formula  space group  system  theory  remark  result
amorphous In-Ga-Zn oxide (In:Ga:Zn = 2:1:3)  -  In atom (bonded to 5 O at 2.05 to 2.35 Å) (the higher in coupling of 2 such), defect-free, quenched sample 2  r2SCAN with semicore states  such values missed their lab check, which had only other elements; a learned potential made the glass  C_Q(¹¹⁵In) 295 MHz
a-In–Ga–Zn–O with cation ratio In:Ga:Zn = 1:1:2  -  H atom (of a hydroxyl; nearest O at 0.986 and 1.91 Å; its O has In at 2.08 Å (which has 5 O), In at 2.28 Å (4 O), Zn at 2.29 Å (5 O)) at interstitial H (charge -1; as a hydroxyl; nearest metals Zn at 2.3 Å, In at 2.5 Å, In at 2.8 Å, Zn at 2.8 Å and Ga at 3.1 Å)  LAK on r2SCAN geometries  such values missed their lab check, which had only other elements; a learned potential made the glass; it may ionize in a larger cell; metals trap two of the electrons, and in HSE06 such forms are almost never as stable as charge +1; includes a lasting rearrangement of the glass  ²H C_Q 0.234 MHz; asymmetry parameter of the nuclear quadrupole interaction 0.06
gas-phase dissociation CrMe2⁻ → CrMe⁻ + CH3  -  -  ωB97M-V//ωB97X-D3(BJ)  not checked against measurements  0 K dissociation energy 2.45 eV
tungsten carbide  P-6m2, no. 187  silver diffusing by the vacancy mechanism, substitutional on the W site, paired with a W vacancy, chemical potentials limited by the elemental phases or spontaneous vacancy formation, competing compounds neglected  PBEsol on r2SCAN geometries  the same calculation in r2SCAN missed its lab check; diffusion in real samples may be far faster  diffusion activation energy at the equilibrium vacancy concentration under W-rich conditions 9.68 eV; diffusion activation energy at the equilibrium vacancy concentration under C-rich conditions 9.19 eV
amorphous In-Ga-Zn oxide (In:Ga:Zn = 4:2:3)  -  In atom (bonded to 5 O; 2.38 Å from the defect) at an O vacancy (charge +2; the missing O was bonded to 3 In; nearest metals In at 2.3 Å, In at 2.4 Å, In at 2.7 Å, Ga at 3.0 Å and Zn at 3.1 Å)  HSE06 on r2SCAN geometries  such values missed their lab check, which had only other elements; a learned potential made the glass; includes a lasting rearrangement of the glass  C_Q(¹¹⁵In) 269 MHz
loss of one F atom from adsorbed Al(C2H5)F2 to the surface, forming Al(C2H5)F* and F*, on Al-terminated Al3Ta(110)  -  -  optB88-vdW//rev-vdW-DF2  the same calculation in rev-vdW-DF2 missed its lab check; the top lies below the separated reactants or products  activation energy from the adsorbed reactant 0.68 eV; apparent activation barrier, referenced to the gas-phase reactant -1.52 eV
SiF(ads) + H(ads) → HF(ads) + Si(ads) on Si-terminated tetragonal MoSi2(112)  -  -  rev-vdW-DF2  not checked against measurements; the surface itself rearranges  ΔE of reaction with adsorbates at infinite separation 1.35 eV
TiO2 in the rutile structure  -  (110) film strained 25% of the way to the lattice of RuO2, space group Cmm2  GGA-PBEsol  not checked against measurements; its symmetry isn't settled; a negative frequency is imaginary  ω_min of the optical phonons at Γ (24-atom cell, nonanalytic term excluded) -8 cm⁻¹; highest optical phonon frequency at q = 0 (24-atom cell, no non-analytical correction) 799 cm⁻¹